First-principles data

Hf3TiAl2C2 [P3m1], -0.75% biaxial strain in the (10-10) plane; vdW-DF-C09; electronic DOS in a window of about ±0.2 eV centered on the Fermi energy 0.321 states/eV per atom
Ti<sub>3</sub>ZrSi<sub>2</sub>Ge<sub>2</sub> [Pm, no. 6], P = 4 GPa; DFT (r2SCAN); electronic DOS in a window of about ±0.2 eV centered on the Fermi energy 0.376 states/eV per atom
CrTiCN [R3m, no. 160]; LAK (remark: not the ground state); electronic DOS in a window of about ±0.2 eV centered on the Fermi energy 0.341 states/eV per atom; Fermi-surface average of v<sub>F</sub> 4.031 10⁵ m/s; spin polarisation near the Fermi level 48.22 %; highest spin moment of any atom 2.531 Bohr magnetons
TiHfC<sub>2</sub> [C2/m, no. 12], +1.2% (100) biaxial strain; DFT (r2SCAN); electronic DOS in a window of about ±0.2 eV centered on the Fermi energy 0.127 states/eV per atom; energy relative to the unstrained structure 5.403 meV per atom; mean in-plane normal stress in the tension-positive convention 6.375 GPa